At the GGA-PBEsol level, Ru$_3$CuNi$_2$Pt$_2$ (space group Fmmm, No. 69) (-2% biaxial strain parallel to (001)) shows a mean atomic volume of 13 Å³ per atom. At the HSE06 level, BiZnLiF$_6$ (space group P3, No. 143) shows a calculated minimum direct band gap of 6.731 eV and a direction-averaged hole mass m$_h$ (harmonic mean) of 2.288 m_e. At the GGA-PBEsol level, MgSb$_4$O$_8$ (space group P$\bar{1}$, No. 2) shows an effective mass of electrons of 0.73 m_e. According to MACE-MPA-0 (machine-learned potential), ZrNiO$_3$ (space group R$\bar{3}$, No. 148) (+1% biaxial strain parallel to (10$\bar{1}$0)) has an elastic strain energy of 1.693 meV/atom and a ⟨σ$_∥$⟩ (tension positive) of 2.265 GPa. According to GGA-PBEsol, PtCs$_2$S$_2$ (space group Immm, No. 71) (remark: without LO-TO splitting) has an ω$_{max}$(Γ) of 346 1/cm. At the HSE06 level, Zn2As2O7 (space group C2/c) shows a calculated minimum direct band gap of 4.177 eV. According to GGA-PBEsol, La2Zn3NiAl2 (space group P3m1) has an electronic DOS in a window of about ±0.2 eV centered on the Fermi energy of 0.641 states/eV per atom, an isotropic shear modulus μ (Hill approximation) of 32.60 GPa, a Young's modulus (Voigt–Reuss–Hill average) of 85.24 GPa, an elastic constant C$_{11}$ of 138.5 GPa, an elastic constant C$_{12}$ of 54.56 GPa and an elastic constant C$_{13}$ of 56.77 GPa. At the HSE06 level, Pb4CdS4Se (space group R3m) (remark: without LO-TO splitting) shows an ω$_{max}$(Γ) of 242 1/cm.